Simulation summary

| Formula | Case | Method | Remark | Isotropic Ga-69 hyperfine coupling constant of the atom with the largest spin density, charge state +1 [MHz] |
|---|---|---|---|---|
| an O vacancy near the interface of amorphous Al2O3 on amorphous InGa3Zn2O8 | 5.0 Å into the amorphous InGa3Zn2O8 from interface 1, at a site bonded to 2 Ga + 2 Zn | HSE06 | one site in one model; this method missed its lab check | 2893.0 |